Computed values

We ran HSE06-D3(BJ)//r²SCAN+rVV10 on the etch step (*O)Si(OH)3 + H2O(g) + H2O(g) → *OH + H2O(g) + Si(OH)4(g) (H2O breaking the last Si-O back bond, with a second H2O as the proton's relay; once the site has reacted with 2 H2O) on amorphous SiO2 with 1.4 free OH per nm² (at the Si that starts bonded to O at 1.62, O at 1.62, O at 1.63 and O at 1.64 Å, whose 1.64 Å bond breaks, 1.45 nm² cell) (remark: r2SCAN+rVV10 missed its lab check on barriers; a higher saddle may lie on the way; one patch of a glass that a learned potential made; one site of one small amorphous model; the surface is metastable, as it has a lower form) and found that its E_act (adsorbed reactants → TS) is 1.16 eV, its transition-state energy relative to the separated reactants is 0.01 eV, its Ea,rev (from adsorbed products) is 0.79 eV and its overall reaction barrier, taken as the greatest climb from any state to a later one on the energy profile including desorption is 2.09 eV.